r2SCAN on HSE06 geometries run on alpha-quartz silicon dioxide, N_O-B_Si, charge -1, spin 1/2, about C1 symmetry, nucleus: O with 1 B at 1.47 Å and 1 Si at 1.58 Å, 2.42 Å from the atom with the most spin finished: quadrupole coupling eQVzz/h of ¹⁷O = -5.80 MHz, net spin on the atom (in its Voronoi cell) = 0.040 electrons
r2SCAN on HSE06 geometries run on sinoite (disilicon dinitride oxide), H_i-V_Si, charge -2, spin 1/2, about C1 symmetry, nucleus: O with 2 Si at 1.62 to 1.63 Å, 2.7 Å from the atom with the most spin finished: quadrupole coupling eQVzz/h of ¹⁷O = -4.99 MHz, net spin on the atom (in its Voronoi cell) = 0.009 electrons
r2SCAN on HSE06 geometries run on baddeleyite-type hafnium dioxide, Y_Hf center, charge +1, spin 1, about C1 symmetry, nucleus: O with 3 Hf at 2.05 to 2.16 Å, 2.67 Å from the atom with the most spin (remark: a lower, rearranged state exists) finished: quadrupole coupling eQVzz/h of ¹⁷O = 0.99 MHz, net spin on the atom (in its Voronoi cell) = 0.075 electrons
r2SCAN on HSE06 geometries run on bixbyite indium sesquioxide (space group Ia-3, no. 206), H_i-F_i, charge +1, spin 1/2, about C1 symmetry, nucleus: O with 4 In at 2.22 to 2.27 Å and 1 O at 2.45 Å, with the most spin (remark: the defect's images may have set the spin's place) finished: quadrupole coupling eQVzz/h of ¹⁷O = -6.80 MHz, net spin on the atom (in its Voronoi cell) = 0.373 electrons
r2SCAN on HSE06 geometries run on θ-aluminium oxide, V_O-V_Al, charge +1, spin 1, on the Al site with 4 O at a mean 1.77 Å and the O site with 3 Al at a mean 1.83 Å, about C1 symmetry, nucleus: O with 4 Al at 1.80 to 2.03 Å, 2.63 Å from the atom with the most spin finished: quadrupole coupling eQVzz/h of ¹⁷O = -0.87 MHz, net spin on the atom (in its Voronoi cell) = 0.034 electrons
r2SCAN on HSE06 geometries run on tetragonal strontium titanium oxide, Cu_Ti center, charge -1, spin 1, about C1 symmetry, nucleus: O with 1 Ti at 1.93 Å, 1 Cu at 1.97 Å and 4 Sr at 2.68 to 2.75 Å, 1.97 Å from the atom with the most spin, mean of 3 alike (remark: some of the distortion may be the host's own) finished: quadrupole coupling eQVzz/h of ¹⁷O = -4.48 MHz, net spin on the atom (in its Voronoi cell) = 0.150 electrons
r2SCAN on HSE06 geometries run on monoclinic ZrO2 (space group P21/c), vacancy of Zr, charge -3, spin 1/2, about C1 symmetry, nucleus: O with 2 Zr at 2.06 to 2.12 Å and 1 O at 2.20 Å, with the most spin (remark: this charge is never the stable one) finished: quadrupole coupling eQVzz/h of ¹⁷O = -12.1 MHz, net spin on the atom (in its Voronoi cell) = 0.747 electrons
r2SCAN on HSE06 geometries run on rutile titania (space group P42/mnm, no. 136), Fe_Ti center, charge +2, spin 2, about Cs symmetry, nucleus: O with 1 Fe at 1.90 Å and 2 Ti at 2.21 to 2.23 Å, 1.9 Å from the atom with the most spin finished: quadrupole coupling eQVzz/h of ¹⁷O = -8.18 MHz, net spin on the atom (in its Voronoi cell) = 0.678 electrons